ScCe2Na3S6 in No. 12; DFT (r2SCAN); density of states effective mass for electrons: 0.94 mₑ; NC (300 K): 2.3e+19 per cm³; splitting between the lowest CB and the next like-spin CB: 0.19 eV; energy of the opposite-spin conduction band minimum above the CBM: 0.11 eV; valence-band hole effective mass: 40 mₑ; mdh*: 14 mₑ
La6GeAs5 in No. 12; r2SCAN+rVV10; mean interband ε″ (800–2500 nm): 11